Simulation summary

Q: What does PBEsol (partly with r²SCAN force constants) + T-matrix and Boltzmann transport give for a molybdenum substitutional on carbon in 4H-SiC (4H polytype, hexagonal C site, charge state +2, Mo relaxed off-center, resembling a vacancy-interstitial pair, free-carrier scattering neglected, defect concentration 1×10²⁰ cm⁻³, directionally averaged) (remark: the same calculation in r2SCAN missed its lab check on dopants that give free carriers; the defect's scattering is probably a little low; from a small supercell, whose images affect the defect strongly)?
A: The lattice thermal conductivity (LTC) at T = 200 K is 167 W/mK, the lattice thermal conductivity (LTC) at T = 400 K is 88.2 W/mK and the lattice thermal conductivity (LTC) at T = 600 K is 65.6 W/mK.

Task: estimate the HSE06 (partly with r²SCAN force constants) + T-matrix and Boltzmann transport result for a gallium substitutional on germanium in argutite (GeO2) (defect charge -1, conc. 1E20 cm-3, w/o free-carrier scattering, directional avg.) (remark: the same calculation in r2SCAN missed its lab check on dopants that give free carriers; the defect's scattering is probably a little low).
Answer: lattice thermal conductivity (LTC) at T = 200 K 87.8 W/mK, lattice thermal conductivity (LTC) at T = 400 K 35.2 W/mK and lattice thermal conductivity (LTC) at T = 600 K 22.2 W/mK

Q: What does r²SCAN + T-matrix and Boltzmann transport give for a gallium substitutional on indium in InP (defect conc. 1E20/cm³, charge 0) (remark: this method missed its lab check)?
A: The lattice thermal conductivity (LTC) at T = 200 K is 57.4 W/mK, the lattice thermal conductivity (LTC) at T = 400 K is 29.6 W/mK and the lattice thermal conductivity (LTC) at T = 600 K is 18.8 W/mK.

Q: What does PBEsol (partly with r²SCAN force constants) + T-matrix and Boltzmann transport give for a substitutional chlorine impurity in cubic diamond (C) (q = +2, S = 1/2, n_def = 1 × 10²⁰ cm⁻³, no scattering by free electrons or holes) (remark: the same calculation in r2SCAN missed its lab check on dopants that give free carriers; leaves out scattering by the defect's spin or reorientation; from a small supercell, whose images affect the defect strongly; the force constants are rough)?
A: The lattice thermal conductivity (LTC) at T = 200 K is 657 W/mK, the lattice thermal conductivity (LTC) at T = 400 K is 394 W/mK and the lattice thermal conductivity (LTC) at T = 600 K is 358 W/mK.